First-principles data

Q: What does r2SCAN give for scandium trialuminide (Pm-3m, No. 221) (L12, (001)[110] shear, remaining stress components relaxed to zero)?
A: The distance between the Al-Al neighbours that the load stretches most (at 0% shear strain) is 2.887 Å, the distance between the Al-Al neighbours that the load stretches most (at 1.4% shear strain) is 2.902 Å, the distance between the Al-Al neighbours that the load stretches most (at 3.5% shear strain) is 2.925 Å, the distance between the Al-Al neighbours that the load stretches most (at 7% shear strain) is 2.968 Å, the distance between the Al-Al neighbours that the load stretches most (at 10.5% shear strain) is 3.016 Å and the distance between the Al-Al neighbours that the load stretches most (at 14% shear strain) is 3.069 Å.